DFT results

[PBEsol on HSE06 geometries] cubic C [Fd-3m], Nb_C center, charge 0, spin 1/2, about D2d symmetry, nucleus: C with 4 C at 1.53 to 1.55 Å, 4.39 Å from the atom with the most spin, mean of 8 alike: ¹³C Fermi contact term a = 3.35 MHz, ¹³C anisotropic hyperfine parameter b (A∥ = a + 2b) = 0.24 MHz, net spin within the atom's Voronoi cell = 0.001 electrons
[DFT-HSE06] 3C-SiC [F-43m], C on Si's site next to interstitial H, 3C polytype, charge 0, spin 1/2, about C3v symmetry, nucleus: C with 3 C at 1.57 Å and 1 H at 1.65 Å, part of the defect and with the most spin: ¹³C Fermi contact term a = 86.7 MHz, ¹³C anisotropic hyperfine parameter b (A∥ = a + 2b) = 51.9 MHz, net spin within the atom's Voronoi cell = 0.447 electrons, s contribution to the site's PAW-sphere spin magnetisation = 0.022 electrons, net p-electron spin within the atom's projector augmented-wave sphere = 0.282 electrons